[DFT (r2SCAN)] Tl2Sr(SeO4)2 (R-3m, No. 166): E_f = -1.35 eV atom⁻¹